Simulation summary

AM05 run on LaMg₄Zn [P4/mmm] (remark: doubtful) finished: density of electronic states g(E) within roughly 0.2 eV on either side of the Fermi level = 0.486 states/eV per atom